Simulation summary

DFT-HSE06 gives a Mo interstitial in cubic strontium titanium oxide (Pm-3m) (remark: a lower state may be missing; less sure for a partly filled d or f shell; the host's gap is unsure; this method missed its lab check) a charge-state transition level (5+/4+) referenced to the VBM of 1.86 eV, a charge-state transition level (5+/4+) under the CBM of 1.47 eV and a charge-state transition level (4+/2+) under the CBM of 0.58 eV. transition-state theory on RPBE with r2SCAN+rVV10's prefactor gives a lone Co adatom on 1.5% biaxially compressed Ir(111) (remark: not checked against measurements) a single-path hopping rate in the most favourable direction at 25 °C of 1.7e+09 s⁻¹, a single-path hopping rate in the most favourable direction at 100 °C of 7.2e+09 s⁻¹, a single-path hopping rate in the most favourable direction at 250 °C of 3.8e+10 s⁻¹ and a single-path hopping rate in the most favourable direction at 400 °C of 9.4e+10 s⁻¹. DFT-r2SCAN gives the 12 O atoms (those within 4 Å of the defect) at an O vacancy (charge +2; the missing O was bonded to 1 In, 1 Ga and 2 Zn; nearest metals Zn at 2.2 Å, Zn at 2.4 Å, Ga at 2.5 Å, In at 2.6 Å and Ga at 3.5 Å) in non-crystalline InGaZnO4 (remark: not checked against measurements; a learned potential made the glass; without the cell's charged background, about 0.2 eV higher per unit of positive charge) an initial-state ⟨EB(defect) − EB(no defect)⟩ for the O 1s level of the same atoms of 0.18 eV. DFT-HSE06 gives Pt on Al's site in alpha-Al2O3 (R-3c) (net spin 1 μB at charge +2 and 0 μB at charge +1) (remark: such energies were too low in their lab check) a classical (Franck-Condon) emission energy for radiative electron capture at charge +2 of 6.99 eV and a vertical photoionisation energy for hole release from charge state +2 of 1.12 eV. r2SCAN+rVV10 gives the band of the bend of OH bonded to two Hf (the 3rd highest in wavenumber of 4 such; one mode per cell) at the reacting site after the step O-H* + O-Hf(OH)3* → (O)2Hf(OH)2* + H2O (earlier: HfCl4 binds at O-H and loses Cl as HCl, then H2O replaces the grafted group's Cl with OH, releasing HCl (three times)) on hydroxylated m-HfO2(-111) (2.3 terminal OH and 2.3 μ-OH per nm²) (1.3 nm² cell) (remark: such values missed their lab check in r2SCAN+rVV10; the product may have lower forms) a band position (harmonic approximation) of 789 1/cm. PBEsol on r2SCAN geometries predicts that an extra Co atom in amorphous ZnSnO3 (charge +2, mean over cells) (remark: not checked against measurements; a learned potential made the glass; an electronic state is unsure; charge or spin leaves the guest in some cells) has a barrier for 10 Å migration out of its deepest site of 2.21 eV. DFT-r2SCAN gives V_Si plus added H close to the interface between Si3N4 and Si(001) (1.2 Å into the Si from interface 1) (remark: one site in one model; includes a wider rearrangement of the stack; the carrier is trapped on other atoms nearby; not checked against measurements) an energy change on passivation, with atoms exchanged with H2 molecules and the Fermi level at the centre of the silicon band gap (negative if energy is released) of -1.68 eV. PBE0-D4//rev-vdW-DF2 gives solid Fe(C8H13SeSi)(C5H5) (C8H13SeSi has SMILES C[Si](C)(C)[Se]c1ccc[cH-]1) (molecular crystal, space group Pnma, 4 formula units per primitive cell) (remark: the same calculation in rev-vdW-DF2 missed its lab check on differences between like compounds) a sublimation energy at 0 K without ZPE of 104.8 kJ/mol, an enthalpy change on sublimation at 298 K of 99.8 kJ/mol and a D4 contribution to ΔE_sub (static) of 114.4 kJ/mol. DFT-HSE06 gives a P interstitial in zircon-type ZrSiO4 (remark: a lower state may be missing; the guest may have taken a host atom's site; an unsure finite-size correction; the host's gap may be too narrow; this method missed its lab check) a charge-state transition level (5+/3+) referenced to the VBM of 2.89 eV and a charge-state transition level (5+/3+) under the CBM of 3.57 eV. r2SCAN+rVV10 predicts that initially bare anatase TiO2(001), after adsorbing 3.1 HCl per nm² (1.28 nm² cell) (remark: a rebuilt layer, which a real surface needn't reach; from a provisional projection; the starting surface has a lower form) has an average Ti-O back-bond ICOHP before surface modification (bonds that stay intact, surface Ti that receives 1 added Cl) of -4.42 eV and a mean ICOHP per intact Ti–O back bond in the modified surface, surface Ti carrying 1 added Cl of -4.69 eV. HSE06 ΔSCF on r2SCAN+rVV10 geometries gives a C atom (bonded to 2 H, N and C; C-N 1.46 Å, C-C 1.53 Å; one of 2 alike) of intact adsorbed Zr(NEtMe)4 on bare (100)-oriented silicon surface with asymmetric dimers in a primitive (2×2) pattern (coverage 0.42 per nm²) (remark: not checked against measurements; partly dissociated, with a bond stretched by over 18%) a shift in C 1s binding energy relative to C bonded to 2 H, N and C in gas-phase Zr(NEtMe)4 (TEMAZ) of -0.22 eV. rev-vdW-DF2 predicts that chd adsorbed on Ru(0001) precovered with 1.3 PhEt per nm² (1.59 nm² cell, PhEt: ethylbenzene, chd: 1,3-cyclohexadiene) has a d_min(C–Ru), adsorbate C to surface Ru of 2.16 Å, a d_min(H–Ru), adsorbate H to surface Ru of 1.93 Å, a maximum C-C bond length within the adsorbate of 1.53 Å and an intramolecular C–H bond length of the adsorbed species of 1.15 Å. r2SCAN + harmonic transition-state theory gives a Si dangling bond (backed by three Si) near the interface of Al2O3 on Si(001) (0.9 Å into the Si from interface 1, the upper (001) face of Si against Al2O3, total charge +1, reaction: Si-H → bare Si + H in a nearby bond) (remark: one path at one site in one model; the products have a lower arrangement; only H's modes are counted; no tunnelling; the same calculation in HSE06 missed its lab check) a hydrogen/deuterium rate ratio of the back reaction at 125 °C of 2.2 and a hydrogen/deuterium rate ratio of the back reaction at 400 °C of 1.7. r2SCAN+rVV10 gives a surface Au atom (bonded to 9 Au, and to Cl of the adsorbate; level with the adsorbate-free surface's top heavy atom; one of 3 alike) beside the adsorbed product of the step TiCl4 → TiCl3* + Cl* on bare Au(111) (coverage 0.86 per nm²) (remark: the real surface's full reconstruction is left out; the product may have lower forms) a shortest Au–Au bond of 2.80 Å, a longest Au–Au bond length of 3.20 Å and an Au–Cl bond length to the adsorbate of 2.64 Å. transition-state theory on HSE06-D3(BJ)//r2SCAN+rVV10 gives the reaction SiCl3* + H* → SiCl2* + HCl(g) (elimination from an adsorbed fragment; the group's Cl leaves with the other site's H, and its Si atom bonds to that site) at the two atoms of one dimer (Ge-SiCl3 and Ge-H) on Ge(001)-(2×1):H surface, apart from the reacting sites (2.56 nm² cell) (remark: not checked against measurements) a log10 of the rate coefficient for crossing the barrier, in s⁻¹, at 300 °C of -10.0, a log10 of the rate coefficient for crossing the barrier, in s⁻¹, at 400 °C of -6.4 and a log10 of the rate coefficient for crossing the barrier, in s⁻¹, at 500 °C of -3.7. DFT-r2SCAN gives interstitial H near the interfaces of HfO2 over SiO2 on Si(001) (0.5 Å into the amorphous SiO2 from interface 4, the lower (001) face of Si against SiO2, bonded to 1 O at charge +1, bonded to 1 Si at charge -1) (remark: one site in one model; its depth differs with its charge; the same calculation in HSE06 missed its lab check) a thermodynamic transition level ε(+1/-1) relative to the Si valence band maximum of 0.17 eV. RPBE//rev-vdW-DF2 gives H2 adsorbed on Si-terminated C54-TiSi2(111) precovered with 10.3 Cl per nm² (1.36 nm² cell) (remark: the same calculation in rev-vdW-DF2 missed its lab check on clean surfaces; the surface itself rearranges; the layer rearranges into a lower form than its reference; an adsorbed state may be short-lived; the layer has a lower arrangement that the search missed; may include a further rebuilding of the surface) an adsorption energy E_ads (negative = bound) of 0.03 eV and a change in adsorption energy relative to the clean surface (positive = weaker binding) of 0.02 eV. harmonic transition-state theory on rev-vdW-DF2 gives the reaction Si2H6* + Cl* → SiH3SiH2* + HCl* on Si-terminated MnP-type RhSi(011) (axes b < a < c) precovered with 8.8 Cl per nm² (1.58 nm² cell) (remark: this method missed its lab check on clean surfaces' barriers; an adsorbed state may be short-lived; a lower minimum lies just before the saddle; DFT didn't follow the whole path) a log10 of the forward rate coefficient in s⁻¹ per surface site at 200 °C, for unit coverages of the reactants of 4.5, a log10 of the forward rate coefficient in s⁻¹ per surface site at 300 °C, for unit coverages of the reactants of 5.5 and a log10 of the forward rate coefficient in s⁻¹ per surface site at 400 °C, for unit coverages of the reactants of 6.3. r2SCAN+rVV10 predicts that P21/c Hf0.5Zr0.5O2 co-doped with 6.25% La on the cation sublattice and 3.12% Cl on the anion sublattice (stress-free, one quasi-random Hf15Zr15La2O62Cl2 cell) has a mean Bader charge on La atoms of 2.15 e, a mean Bader charge on Hf atoms of 2.71 e, a mean Bader charge on Zr atoms of 2.67 e, a mean Bader charge on O atoms of -1.35 e and a mean Bader charge on Cl atoms of -0.70 e. LAK on r2SCAN geometries gives 3C-SiC (F-43m) containing 1.5×10²¹ cm⁻³ of substitutional S_Si (3.12% of the Si sublattice) (periodic array of neutral dopants, at the undoped r2SCAN lattice, site symmetry 3m, no spin-orbit coupling) (remark: not checked against measurements) a shift of the valence band maximum on doping, referenced to the host atomic cores of -0.002 eV, a valence-band-edge spectral weight after doping of 91 % and a percentage contribution of sulfur to the valence band maximum (VBM) of 2.7 %. r2SCAN molecular dynamics predicts that the P primary knock-on atom (PKA) in GaP (gallium(III) phosphide) (F-43m) (bonded to 4 Ga, 144-atom cell at 0 K, kicked along [-0.08 -1 -0.75], 33° from pointing at a bonded neighbour, on a line that passes 0.6 Å from the P atom 3.8 Å ahead, one trajectory after a recoil of 20.6 eV) has an E_pot(t = 39.56 fs) − E_pot(perfect crystal) of 11.45 eV, an E_pot(t = 58.49 fs) − E_pot(perfect crystal) of 12.25 eV, an E_pot(t = 86.59 fs) − E_pot(perfect crystal) of 14.58 eV, an E_pot(t = 133.3 fs) − E_pot(perfect crystal) of 15.99 eV, an E_pot(t = 193.9 fs) − E_pot(perfect crystal) of 13.43 eV and an E_pot(t = 289.72 fs) − E_pot(perfect crystal) of 13.80 eV. ωB97M-V//ωB97X-D3(BJ) predicts that the homogeneous gas-phase protolytic reaction between SiCl3OH and H2O producing SiCl2(OH)2 and HCl has a ratio of the Eckart tunneling-corrected to the uncorrected rate constant for the highest TS at 100 °C of 1, a ratio of the Eckart tunneling-corrected to the uncorrected rate constant for the highest TS at 200 °C of 1, a ratio of the Eckart tunneling-corrected to the uncorrected rate constant for the highest TS at 300 °C of 1 and a ratio of the Eckart tunneling-corrected to the uncorrected rate constant for the highest TS at 400 °C of 1. rev-vdW-DF2//r2SCAN+rVV10 predicts that the etch step (*GeH)(*Si)2Si(OH) + HF(g) + H2O(g) → (*Si)2SiF(OH) + *GeH2 + H2O(g) (HF breaking the Si-Ge dimer bond, with H2O as the proton's relay) on (OH + H)/Si0.5Ge0.5(100) (one Si–OH and one Ge–H per dimer, alternate sides of the row) (at the Si that starts bonded to O at 1.66, Si at 2.35, Si at 2.36 and Ge at 2.47 Å, whose 2.47 Å bond breaks, 1.22 nm² cell) (remark: r2SCAN+rVV10 missed its lab check on barriers; one random arrangement of the alloy) has an activation energy from the adsorbed state of 0.77 eV, a saddle-point energy relative to the separated-reactant asymptote of -0.44 eV, a backward activation energy Ea,b (adsorbed products as reference) of 1.23 eV and an overall energy barrier (largest increase from any state to a subsequent one, including desorption) of 0.77 eV. optB86b-vdW on r2SCAN geometries gives Pd migration by the vacancy mechanism in WC (P-6m2) (on C's site, paired with a vacancy of C, rich limits set by the pure elements or spontaneous vacancies, ignoring other compounds) (remark: the same calculation in r2SCAN missed its lab check; an upper bound; diffusion in real samples may be far faster) a W-rich activation energy for diffusion via equilibrium vacancies of 5.00 eV and a C-rich activation energy for diffusion via equilibrium vacancies of 5.49 eV.